I4/mmm Hf3Te2(001) on Fm-3m Pd(100) | r²SCAN+rVV10 | separation work: 1.74 J m-2 | shortest interatomic distance across the interface: 2.51 Å | work function of Hf$_3$Te$_2$ minus that of Pd: -1.07 eV